Simulation summary

Task: estimate the r²SCAN result for monoclinic Ba3ZnInGe2 (C2/c).
Answer: average distance between Zn and its 3 nearest neighbours 2.607 Å and average distance between In and its 3 nearest neighbours 2.730 Å